crystal; system; method; remark; result
Gd-doped polar orthorhombic Hf0.5Zr0.5O2 (Pca2₁) with Gd on 6.25% of cation sites and charge-compensating vacancies on 1.56% of O sites; (111) layer, -2% biaxial strain, one quasi-random Hf15Zr15Gd2O63 structure, lowest polarization-inversion path found with no constraint on the path, 32 formula units; HSE06 on r2SCAN+rVV10 geometries; 4f levels left out; calculated band gap (at the transition state) 4.76 eV
gas-phase dissociative ionization e⁻ + GeMe2F2 → GeMeF2 + CH3⁺ + 2 e⁻; -; PBE0-D3(BJ)//ωB97X-D3(BJ); not checked against measurements; 0 K thermochemical threshold energy 13.40 eV
electron-impact ion-pair formation from gas-phase FeBr(CO)2 giving Fe(CO)2⁺ and Br⁻; -; PBE0-D3(BJ)//ωB97X-D3(BJ); "not checked against measurements; a ground state's spin is unsure"; 0 K thermochemical threshold energy 6.84 eV
o-Hf0.5Zr0.5O2 layer with TiN(111) contacts on both sides and a surplus of 5.6 O atoms per nm²; model's 5 O atoms bonded to three Ti and one Hf in the orthorhombic Hf0.5Zr0.5O2 in a stack; PBEsol on r2SCAN geometries; "atoms' shifts narrowly missed their lab check; one small model of the interface; the oxide has a head-to-head domain wall; the shift's zero is unsure by a few tenths of an eV"; "mean initial-state O 1s binding-energy shift (relative to the mean line 3 to 5.5 Å from the metal in the orthorhombic Hf0.5Zr0.5O2) 0.08 eV; lowest initial-state O 1s binding-energy shift (relative to the mean line 3 to 5.5 Å from the metal in the orthorhombic Hf0.5Zr0.5O2) 0.02 eV; highest initial-state O 1s binding-energy shift (relative to the mean line 3 to 5.5 Å from the metal in the orthorhombic Hf0.5Zr0.5O2) 0.30 eV"
clean Si(001)-2×1 (4-dimer supercell); reaction BH3(g) → BH2* + H* (dissociative adsorption) at the two atoms of one dimer (bare Si and bare Si), periodic surface cell, 1.18 nm²; RPBE//r2SCAN+rVV10; not checked against measurements; "adsorption energy prior to reaction, negative for binding -1.64 eV; overall reaction energy, from the separated reactants to the product -1.61 eV"
α-cristobalite SiO2(101) surface with 4.9 single silanol groups per nm²; "O atom (in C4H10AlO; bonded to C and Al; accepting an H bond from O) of the adsorbed product of the step O-H* + AlMe2(OiPr) → O-AlMe(OiPr)* + CH4, θ = 0.61 nm⁻²"; PBEsol ΔSCF on r2SCAN+rVV10 geometries; "not checked against measurements; the product may have lower forms"; shift in oxygen 1s binding energy from that of oxygen bonded to carbon and aluminum in dimethylaluminium isopropoxide vapour -0.07 eV
supported Pd_3 cluster on a single layer of MoS2; lowest-energy geometry found, no chemical reaction with the support; PBEsol; the same calculation in r2SCAN+rVV10 missed its lab check; "Eb/n relative to isolated adatoms (positive = attractive) 0.16 eV; ΔE for detaching one adatom to infinite separation on the surface 0.36 eV; formation energy per atom relative to the bulk metal 1.50 eV; per-atom atomisation energy of the adsorbed cluster into gas-phase atoms, leaving the clean slab 2.95 eV"
isolated neutral Be–Cr atom pair; lowest-lying state found, measured from the free-atom dissociation limit; scalar-relativistic MP2; not checked against measurements; "interatomic potential at 0.7 Å 84.26 eV; interatomic potential at 0.8 Å 49.45 eV; interatomic potential at 0.9 Å 29.72 eV; interatomic potential at 1 Å 18.86 eV; interatomic potential at 1.1 Å 13.11 eV; interatomic potential at 1.2 Å 9.491 eV"
gas-phase reaction Al(tBu)Cl2 → AlCl2 + tBu; -; r2SCAN-D4//PBE0-D3(BJ); not checked against measurements; enthalpy of bond dissociation at 298 K 258.9 kJ mol⁻¹
amorphous HfO2 surface bearing 6.7 OH groups per nm²; "reaction [CH3O3S]* + HfCp(NMe2)3 → NMe2* + [CH3O3S]Hf(C5H5)(NMe2)2* (HfCp(NMe2)3 = (cyclopentadienyl)tris(dimethylamido)hafnium) at a full inhibitor layer of methanesulfonic acid (bound by MeSO3H + OH* → CH3SO3* + H2O; 4.2 per nm²), cell footprint 1.19 nm², gas pressure set to 10 Pa"; transition-state theory on ωB97M-V//r2SCAN+rVV10; "not checked against measurements; from a constrained structure, not a true saddle; in the adsorbed product the ligand only bridges to the surface; one patch of a glass that a learned potential made; other bonds change too; the product can fall back, so it assumes a further step that takes 1 s; with estimated vibrations"; "log10 of the net rate per site in s⁻¹ at 150 °C, ignoring competing reactions -21.1; log10 of the net rate per site in s⁻¹ at 250 °C, ignoring competing reactions -18.4; log10 of the net rate per site in s⁻¹ at 350 °C, ignoring competing reactions -16.8"
SiHSiH_ad → 2 SiH_ad on Ru(10-11); -; r2SCAN+rVV10//rev-vdW-DF2; "not checked against measurements; an adsorbate has partly split"; reaction energy with each species adsorbed separately -0.04 eV
amorphous InGaZnO4 of low density (4.75 g/cm³); "H atom (neighbours Ga at 1.73 Å (which has 3 O), Ga at 1.75 Å (3 O); nearest O at 2.62 and 2.65 Å) at an O vacancy holding one H (charge +1; as H on metal; the missing O was bonded to 2 Ga and 1 Zn; nearest metals Ga at 1.7 Å, Ga at 1.9 Å, Zn at 2.3 Å, Ga at 3.6 Å and In at 3.8 Å)"; HSE06 on r2SCAN geometries; "such values missed their lab check, which had only other elements; a learned potential made the glass"; "nuclear quadrupole coupling constant C_Q of ²H 0.057 MHz; ηQ 0.53"